Simulation summary

Q: What does PBE give for HfB (C2/m)?
A: The magnetic moment is 0.00 μB/atom.

Task: estimate the r2SCAN result for Ag₂Ba (P6/mmm, No. 191).
Answer: shear modulus 16 GPa and Young's modulus 42 GPa

Q: What does r2SCAN+rVV10 give for In(TeO3)Br (P21/c)?
A: The formation energy is -1.36 eV/atom.

Q: What does r2SCAN give for Mn₇Rh₃ (I4₁md, No. 109) (remark: the magnetic order is undecided)?
A: The largest atomic moment is 3.78 μB, the magnetisation is 0.33 T, the size of the spin polarisation at Fermi level is 18 % and the lead of parallel spins over the best other order is -354 meV per magnetic atom.

Q: What does r2SCAN+rVV10 give for Y(OH)2Cl (P21/m)?
A: The magnetic moment is 0.00 μB/atom.

Task: estimate the PBE result for PtTl₂ (I4/mcm, No. 140).
Answer: density 14.28 g/cm³, energy above competing phases 13 meV/atom, cohesive energy 3.24 eV/atom and states at Fermi level 0.38 per eV per atom

Task: estimate the r2SCAN result for Na3SbS4 (I-42m).
Answer: density 2.31 g/cm³ and cohesive energy 3.10 eV/atom

Q: What does PBE give for CoFeSc (Cmcm, No. 63)?
A: The magnetic moment is 0.87 μB/atom.

Q: What does r2SCAN give for LiNbCo2H6 (Fm-3m)?
A: The largest atomic moment is 0.59 μB, the magnetisation is 0.22 T, the size of the spin polarisation at Fermi level is 54 % and the lead of parallel spins over the best other order is 16 meV per magnetic atom.

Task: estimate the r2SCAN+rVV10 result for AgClHgS (Pbam, No. 55).
Answer: magnetic moment 0.00 μB/atom

Task: estimate the r2SCAN result for As₂BaSr₂ (I-42d, No. 122).
Answer: density 4.48 g/cm³, energy above competing phases 30 meV/atom and cohesive energy 3.60 eV/atom

Task: estimate the r2SCAN+U result for manganese trifluoride (C2/m, No. 12).
Answer: formation energy -2.66 eV/atom
In the lab, MnF3 (C2/c) shows a formation enthalpy of -2.7753 eV/atom (298 K).

Q: What does r2SCAN give for LaO₄ScSr (C2/m, No. 12)?
A: The magnetic moment is 0.00 μB/atom.

Q: What does r2SCAN+rVV10 give for MnO₄Ta (P-1, No. 2)?
A: The formation energy is -2.72 eV/atom.

Task: estimate the r2SCAN result for CaNaSb (F-43m, No. 216).
Answer: volume 33.2 Å³/atom

Task: estimate the r2SCAN+rVV10 result for Ge₂Te₃ (P1, No. 1).
Answer: volume 35.6 Å³/atom